When Mg₂PSe (Cmmm) is calculated with DFT-r2SCAN, the shear modulus is 31.9 GPa, the Young's modulus is 81.1 GPa, the Poisson ratio is 0.27, the density is 3.10 g/cm³, the hydrostatic bulk modulus is 58.9 GPa and the universal anisotropy index is 0.47. When Au₂Zn₃ (Cmcm) is calculated with DFT-r2SCAN, the shear modulus is 34.4 GPa, the Young's modulus is 94.4 GPa, the Poisson ratio is 0.37, the density is 12.8 g/cm³, the hydrostatic bulk modulus is 124 GPa and the universal anisotropy index is 0.93. When Ca₃In₂Sn (Cmmm) is calculated with DFT-r2SCAN, the reflectance (450 nm) is 54 %, the reflectance (550 nm) is 60 %, the reflectance (633 nm) is 69 % and the reflectance (650 nm) is 70 %. When Nb₄InC₂Sb (P6̄m2) is calculated with DFT-r2SCAN, the bulk modulus is 172 GPa. We ran DFT-r2SCAN on Cu₄Ga₃AlSe₈ (P1) and found that its hole mass (at 33° from the normal to the ac plane) is 0.54 m_e, its hole mass (at 10° from a) is 0.83 m_e and its hole mass (at 27° from the normal to the ab plane) is 0.84 m_e. We ran DFT-r2SCAN on VFe₄Zn (F4̄3m) and found that its site moments (V) is -2.26 μB, its site moments (Fe) is 2.51 μB and its site moments (Zn) is -0.09 μB. We ran r2SCAN+U on NaNi2NpO6 (R3) and found that its distance to the next valence band of its spin is 0.09 eV. When AcScZn₂Al₂ (P3̄m1) is calculated with DFT-r2SCAN, the site moments (Ac) is 0.06 μB and the site moments (Sc) is 0.08 μB. We ran DFT-HSE06 on PCl3 (Pnma) and found that its calculated band gap is 4.88 eV. When CaCu₃Mn₃RuO₁₂ (R3̄) is calculated with DFT-HSE06, the calculated least direct gap is 1.11 eV. When LaFeRu (Imma) is calculated with DFT-r2SCAN, the volume is 18.5 Å³/atom. When KTl₂VCl₆ (R3̄) is calculated with r2SCAN+U+rVV10, the effective density of valence states at 300 K is 5.5e+20 per cm³, the distance to the next valence band of its spin is 0.00 eV and the distance to the valence top of the other spin is 0.63 eV.